DFT results

Formula & Case & Functional & Remark & Theoretical ΔEg on doping (host-like band edges) [eV] \\
\hline
4H polytype of SiC (P6₃mc) with thallium substituted for 2.78% of its carbon atoms (1.3×10²¹ dopants per cm³) & charge-neutral periodic doping, hexagonal site bonded to 4 silicon atoms, cell fixed to the undoped r2SCAN lattice, dopant site symmetry 3m, no spin-orbit interaction & r²SCAN & not checked against measurements; another form is close in energy, and other methods may prefer it & 0.199 \\
bulk InSb (F-43m) in which 3.12% of the indium sites are occupied by thallium (impurity density 4.5×10²⁰ cm⁻³) & neutral dopants in a periodic supercell, lattice constants fixed at the undoped r2SCAN+rVV10 values, without SOC & HSE06 on r²SCAN geometries & this method missed its lab check & -0.056 \\
rhombohedral InGaZnO₄ (R3m) with Y substituting for 11.1% of the In (1.4×10²¹ dopants per cm³) & gallium and zinc occupying different crystal layers, neutral dopant superlattice, r2SCAN cell parameters of the undoped host, SOC excluded & HSE06 on r²SCAN geometries & this method missed its lab check & 0.149 \\